Crystal & Case & Method & Remark & Result \\
\hline
the reaction SiI3N(CH3)2* → SiI2N(CH3)2* + I* on Si/Ti-terminated Ti5Si3(0001) & - & optB88-vdW//rev-vdW-DF2 & the same calculation in rev-vdW-DF2 missed its lab check; the program warned about an electronic state; it probably has a faster way to split; the saddle is mainly another motion than the bond's breaking & forward barrier E_a,fwd, referenced to the adsorbed reactant 0.05 eV; saddle-point energy with respect to the gaseous reactant -1.99 eV \\
the reaction SiH3Cl* → SiH2Cl* + H* on Si-terminated tetragonal MoSi2(112) precovered with 3.6 (Cp) per nm² & 1.65 nm² cell & RPBE//rev-vdW-DF2 & the layer rearranges into a higher form than its reference, and a lower one may exist; the search may have missed a lower arrangement of the layer; the reactant is unbound in this method, so this means little & forward barrier E_a,fwd, referenced to the adsorbed reactant 1.38 eV \\
the reaction Ni(CH2CHCH2)* → Ni(CH2CHCH)* + H* on Ni(111) & - & RPBE//rev-vdW-DF2 & - & forward barrier E_a,fwd, referenced to the adsorbed reactant 1.08 eV \\
dissociation of adsorbed CH2CHCH2 into adsorbed CH2CHCH and H on Al(CH3)-precovered Al/Rh-terminated RhAl(110) (4.0 Al(CH3)/nm²) & in-plane cell area 1.01 nm² & RPBE//rev-vdW-DF2 & - & forward barrier E_a,fwd, referenced to the adsorbed reactant 1.21 eV; activation energy of the reverse reaction from the separately adsorbed products 0.52 eV; change in transition-state energy from the clean surface, with both energies relative to the gas 0.42 eV \\
the reaction HCOOH* → COOH* + H* on Ru(0001) precovered with 5.9 O per nm² & 1.02 nm² cell & rev-vdW-DF2 & this method missed its lab check on clean surfaces' barriers; the barrier may be too high, as the path starts above the reactants' lowest state & forward barrier E_a,fwd, referenced to the adsorbed reactant 0.84 eV; activation energy of the reverse reaction from the separately adsorbed products 0.90 eV; change in transition-state energy from the clean surface, with both energies relative to the gas 0.46 eV \\
the reaction Ru(tmm)(CO)* → Ru(tmm)* + CO* on Al/Ru-terminated RuAl(110) & tmm: trimethylenemethane & r²SCAN+rVV10//rev-vdW-DF2 & the same calculation in rev-vdW-DF2 missed its lab check; the slab's lower magnetic state isn't used & forward barrier E_a,fwd, referenced to the adsorbed reactant 0.21 eV \\
reaction Si3H8* → SiH3SiHSiH3* + H* on Si-terminated PtSi(011) (axes b < a < c) precovered with 4.4 PF3 per nm² & in-plane cell area 1.58 nm² & optB88-vdW//rev-vdW-DF2 & the same calculation in rev-vdW-DF2 missed its lab check on clean surfaces' barriers; the layer has a lower arrangement that the search missed; the search may have missed a lower arrangement of the layer & forward barrier E_a,fwd, referenced to the adsorbed reactant 0.31 eV; saddle-point energy with respect to the gaseous reactant -0.43 eV; change in transition-state energy from the clean surface, with both energies relative to the gas -0.05 eV \\
Al(CH2CHCH2)Cl(ads) → AlCl(ads) + CH2CHCH2(ads) on Ni2Al3(10-11) with Al termination & - & RPBE//rev-vdW-DF2 & - & forward barrier E_a,fwd, referenced to the adsorbed reactant 0.58 eV \\